ordered GeS₀.₅Te₀.₅ (Pm) ((001)-plane biaxial strain: -0.8%) was studied in HSE06 (remark: doubtful: the step to a band edge, which was taken from another method's bands, may not hold here), where its theoretical minimum direct band gap equals 0.285 eV. Within PBEsol, a freestanding sheet of NbSnS₄ (+0.75% in-plane uniaxial strain perpendicular to the shortest lattice vector) is found to have a work function of 5.70 eV.